| formula | case | method | remark | result |
|---|---|---|---|---|
| nitrogen substituting for oxygen near the interface of amorphous Al₂O₃ on amorphous InGaZn₄O₇ | 2.3 Å from interface 1 in a-Al₂O₃, coordinated by 4 Al | HISS | one site in one model; the same calculation in HSE06 missed its lab check | effective correlation energy U (charge 0) 0.17 eV |
| Ga-site vacancy close to the interface of Si₃N₄ on the polar Al₀.₂₅Ga₀.₇₅N faces | at 3.2 Å into Al₀.₂₅Ga₀.₇₅N off interface 1, the Al₀.₂₅Ga₀.₇₅N (0001) metal-polar face bordering Si₃N₄, with bonds to 4 N | TASK | one site in one model; the defect moves or rebonds away from this site; includes a wider rearrangement of the stack; the same calculation in HSE06 missed its lab check | effective correlation energy U (charge +3) 0.86 eV |
| W replacing Hf near the interface of amorphous HfO₂ on a single WS₂ layer | 2.8 Å from interface 1 in a-HfO₂, coordinated by 6 O | HISS | one site in one model; not converged with the cell's size; the same calculation in HSE06 missed its lab check | effective correlation energy U (charge +1) 1.31 eV |
| silicon vacancy near the interface of SiO₂ with the two polar faces of 4H-SiC in model 4 | 1.3 Å from the SiO₂/4H-SiC(000-1) interface (C face, interface 2), on the SiC side, site bonded to 4 C | TASK | one site in one model; the defect moves or rebonds away from this site; the same calculation in HSE06 missed its lab check | effective correlation energy U (charge -2) 0.26 eV; effective correlation energy U (charge -3) 0.55 eV |